Calculated properties

BaB2PbO6 (space group R-3) / SevenNet-0 (machine-learned potential) / G_VRH: 29.87 GPa / Hill-averaged Young's modulus: 79.08 GPa / C11: 150.9 GPa / C12: 61.93 GPa / C13: 53.77 GPa / C33: 77.07 GPa
Zr6Sn3N2 (space group C2/m) / MACE-MPA-0 (machine-learned potential) / G_VRH: 50.66 GPa / Hill-averaged Young's modulus: 133.2 GPa / Poisson's ratio (Hill): 0.315 / vL (polycrystal): 5.052 km s⁻¹ / vt (polycrystal): 2.625 km s⁻¹ / Debye temperature from elastic wave velocities: 327.1 K
Ga3BN2P2 (space group P3m1) / DFT-PBEsol / volume: 13.5 Å^3/atom
Mn3HgS4 (space group Pmm2) / SCAN (remark: not the ground state) / theoretical E_gap: 0.53 eV
Ga2B2P3Sb (space group R3m) / TPSSh / theoretical E_gap: 1.20 eV
RbCrSe2O8 (space group P-3), spins up-up-down / DFT-HSE06 / magnetic moment per atom: 0.08 μB/atom
Cu3AgAl3 (space group P1), P1 configuration, 42% heteroatomic pairs / vdW-DF2 (remark: doubtful: it includes the strain energy of another functional's geometry) / energy measured from that of the P1 ordering with an unlike-pair fraction of 50%: 1.213 meV/atom
Pb6GeSi5 (space group P3m1), with the lattice vectors of Sn6GeSi5 / DFT-PBEsol / electronic DOS in a window of about ±0.4 eV centered on the Fermi energy: 0.257 states/eV per atom